DFT results

[GGA-PBEsol] In3P2As [P-3m1]: elastic constant C33 = 116.5 GPa, elastic constant C44 = 50.39 GPa, Poisson's ratio (Voigt–Reuss–Hill average) = 0.300
[DFT-LDA] Ge1 Sb2 Se2 Te2 [R3m]: elastic constant C33 = 59.68 GPa, elastic constant C44 = 41.61 GPa, Poisson's ratio (Voigt–Reuss–Hill average) = 0.231
[GGA-PBEsol] Ag1 Cu1 Sn1 [I4/mmm]: elastic constant C33 = 166.7 GPa, elastic constant C44 = 9.50 GPa, Poisson's ratio (Voigt–Reuss–Hill average) = 0.399, polycrystalline longitudinal sound velocity = 3.590 km/s, vt (polycrystal) = 1.470 km/s, Debye temperature from elastic wave velocities = 189.6 K
[GGA-PBEsol] Br1 P1 Sb1 Tl1 [R3m]: elastic constant C33 = 44.93 GPa, elastic constant C44 = 25.52 GPa
[GGA-PBEsol] Ge1 Mo1 Si1 [I4mm]: elastic constant C33 = 432.8 GPa, elastic constant C44 = 181.8 GPa
[GGA-PBE] LiCuCl2 [P3m1]: elastic constant C33 = 52.55 GPa, elastic constant C44 = 7.93 GPa
[GGA-PBE] As2 C1 Ca2 Y2 [P-6m2]: elastic constant C33 = 112.8 GPa, elastic constant C44 = 25.56 GPa, Poisson's ratio (Voigt–Reuss–Hill average) = 0.322
[GGA-PBEsol] As1 Ga3 P1 Sb1 [P3m1]: elastic constant C33 = 136.9 GPa, elastic constant C44 = 34.91 GPa
[GGA-PBEsol] ordered InP0.6Sb0.4 [R3m]: elastic constant C33 = 102.2 GPa, elastic constant C44 = 21.99 GPa, Poisson's ratio (Voigt–Reuss–Hill average) = 0.302, Vickers hardness HV from an empirical formula = 3.714 GPa
[GGA-PBEsol] Co2 Fe1 Ni1 [P4/mmm]: elastic constant C33 = 289.4 GPa, elastic constant C44 = 165.6 GPa, Poisson's ratio (Voigt–Reuss–Hill average) = 0.299
[DFT-LDA] F1 N2 Rb1 W1 [P4/mmm]: elastic constant C33 = 264.6 GPa, elastic constant C44 = 87.22 GPa, Poisson's ratio (Voigt–Reuss–Hill average) = 0.249
[PBE+D3] Br6 Sn1 Zn1 [R3]: elastic constant C33 = 27.16 GPa, elastic constant C44 = 6.10 GPa, Poisson's ratio (Voigt–Reuss–Hill average) = 0.275
[GGA-PBE] Zr3MoN4 [P-6m2]: elastic constant C33 = 472.4 GPa, elastic constant C44 = 82.18 GPa, Poisson's ratio (Voigt–Reuss–Hill average) = 0.348, polycrystalline longitudinal sound velocity = 7.053 km/s, vt (polycrystal) = 3.403 km/s, Debye temperature from elastic wave velocities = 503.8 K
[GGA-PBEsol] As1 Be1 Ge1 P1 [R3m]: elastic constant C33 = 168.7 GPa, elastic constant C44 = 52.13 GPa
[GGA-PBE] LiCaMg2 [P4/mmm]: elastic constant C33 = 40.20 GPa, elastic constant C44 = 23.59 GPa, Poisson's ratio (Voigt–Reuss–Hill average) = 0.223, polycrystalline longitudinal sound velocity = 5.579 km/s, vt (polycrystal) = 3.329 km/s, Debye temperature from elastic wave velocities = 371.1 K
[GGA-PBE] Br4 Cd3 F2 [I4/mmm]: elastic constant C33 = 88.01 GPa, elastic constant C44 = 3.49 GPa